Computed values

Q: What does r2SCAN with half a core hole give for an O atom (neighbours Zn at 1.98 Å (which has 4 O), In at 2.13 Å (6 O), Ga at 2.18 Å (5 O), In at 2.20 Å (6 O)) in amorphous InGaZnO4 (cooled at 3 K/ps) (defect-free, quenched sample 1, 1 eV broadening, energy scale calibrated to ZnO's measured peak) (remark: such values missed their lab check; a learned potential made the glass)?
A: The oxygen K-edge XAS onset (0.25 Mb cross-section threshold) is 532.03 eV, the O K-edge absorption centroid position in the 528–548 eV window is 538.50 eV, the position of the 1st of 2 absorption peaks at the O K edge is 533.9 eV and the absorption peak position E<sub>peak</sub> at the O K edge (peak 2 of 2) is 539.2 eV.

Task: estimate the LAK with a full core hole on r2SCAN geometries result for an O atom (neighbours In at 2.11 Å (which has 5 O), In at 2.15 Å (5 O), In at 2.27 Å (6 O), In at 2.36 Å (6 O)) in amorphous In<sub>2</sub>O<sub>3</sub> (quenched, defect-free, sample ID 1, 1 eV broadening applied, energy calibrant: measured ZnO peak) (remark: such values missed their lab check; a learned potential made the glass).
Answer: oxygen K-edge XAS onset (0.25 Mb cross-section threshold) 531.44 eV, O K-edge absorption centroid position in the 528–548 eV window 538.01 eV, position of the 1st of 4 absorption peaks at the O K edge 533.0 eV, absorption peak position E<sub>peak</sub> at the O K edge (peak 2 of 4) 536.4 eV, position of the 3rd of 4 oxygen K-edge X-ray absorption peaks 537.7 eV and O K-edge XANES peak energy (peak 4 of 4) 543.0 eV

Task: estimate the r2SCAN with half a core hole result for an O atom (neighbours Zn at 1.96 Å (which has 4 O), Zn at 2.06 Å (4 O), In at 2.11 Å (6 O), In at 2.13 Å (5 O)) in a-InGaZnO (In:Ga:Zn = 3:1:2) (quenched, defect-free, sample ID 4, 1 eV broadening applied, energy calibrant: measured ZnO peak) (remark: such values missed their lab check; a learned potential made the glass).
Answer: oxygen K-edge XAS onset (0.25 Mb cross-section threshold) 531.94 eV, O K-edge absorption centroid position in the 528–548 eV window 538.90 eV, position of the 1st of 3 absorption peaks at the O K edge 534.5 eV, absorption peak position E<sub>peak</sub> at the O K edge (peak 2 of 3) 539.8 eV and position of the 3rd of 3 oxygen K-edge X-ray absorption peaks 545.3 eV